Calculations on FeSeO4 (space group Pmn21, no. 31) with r2SCAN+rVV10 (remark: not the ground state) yield a largest spin moment on one atom of 3.543 μB.

With r2SCAN, we obtain for a substitutional arsenic impurity at the nitrogen site in C2NH8Br (space group P21/m, no. 11) (1/4 substitution) a calculated widest gap near the Fermi level of 5.170 eV and a calculated gap between filled and empty levels of 5.170 eV.